With GGA-PBEsol, we obtain for Mn2GaAl in P4/mmm a lowest optical phonon at the zone centre (negative if imaginary) of 175.3 cm⁻¹.

Calculations on MnAgCuAl in F-43m, No. 216 with GGA-PBEsol yield a lowest optical phonon at the zone centre (negative if imaginary) of 130.9 cm⁻¹.

With PET-MAD-S 1.6 (machine-learned potential), we obtain for K6Na6BiAs3 in Cm a lowest optical phonon at the zone centre (negative if imaginary) of 43.84 cm⁻¹.

Calculations on C26H16Se2 in P21/c with rVV10 yield a lowest optical phonon at the zone centre (negative if imaginary) of 41.39 cm⁻¹.

Calculations on C10H10Cl4N2Pt in C2/m, No. 12 (1.5 GPa) with r²SCAN+D3(BJ) yield a lowest optical phonon at the zone centre (negative if imaginary) of 57.73 cm⁻¹.

With PET-OMat-S (machine-learned potential), we obtain for MgTiZnGa in Pmmm, No. 47 a lowest optical phonon at the zone centre (negative if imaginary) of 127.7 cm⁻¹.

With PET-OMat-S (machine-learned potential), we obtain for ordered In0.75Al0.25Sb0.375As0.625 in R3m, No. 160 a lowest optical phonon at the zone centre (negative if imaginary) of 20.89 cm⁻¹.

Calculations on ordered Si0.5Ge0.25Sn0.25 in Pmm2, No. 25 ((001) in-plane biaxial strain of +4.5%, no out-of-plane cell relaxation) with r²SCAN yield a lowest optical phonon at the zone centre (negative if imaginary) of 91.89 cm⁻¹.

With MACE-MPA-0 (machine-learned potential), we obtain for K2MoOCl5 in I4mm, No. 107 a lowest optical phonon at the zone centre (negative if imaginary) of -46.05 cm⁻¹.

With GGA-PBEsol, we obtain for Mg2Ir3Ga in R-3m, No. 166 a lowest optical phonon at the zone centre (negative if imaginary) of -30.85 cm⁻¹.

Calculations on Ag2PdO2 in Immm, No. 71 with PET-MAD-S 1.6 (machine-learned potential) yield a lowest optical phonon at the zone centre (negative if imaginary) of 18.97 cm⁻¹.

Calculations on Pb2Sc2O5 in P4/mmm, No. 123 with SevenNet-0 (machine-learned potential) yield a lowest optical phonon at the zone centre (negative if imaginary) of -137.6 cm⁻¹.

With GGA-PBEsol, we obtain for Co7Ag in Fm-3m, No. 225 a lowest optical phonon at the zone centre (negative if imaginary) of 91.73 cm⁻¹.

With PET-OMat-S (machine-learned potential), we obtain for Pb2Sn2MgSe5 in R3m, No. 160 a lowest optical phonon at the zone centre (negative if imaginary) of 31.27 cm⁻¹.

With PET-OMat-S (machine-learned potential), we obtain for VNbO4 in P21/m, No. 11 a lowest optical phonon at the zone centre (negative if imaginary) of 37.48 cm⁻¹.

With r²SCAN+D3(BJ), we obtain for montroydite (HgO) in Pnma, No. 62 (-1.5% [100] uniaxial strain) a lowest optical phonon at the zone centre (negative if imaginary) of 35.80 cm⁻¹.